First-principles data

Within HSE06, a sheet of GeSb2Te4 (space group R3m) (1 layer) (remark: doubtful) is found to have an ionization energy of 4.79 eV.
Cu-site Li (Li(Cu)) in SnCuO₂ (space group P4mm, No. 99) (substitution level 1/8) was studied in rVV10, where its substitution energy equals -2.18 eV.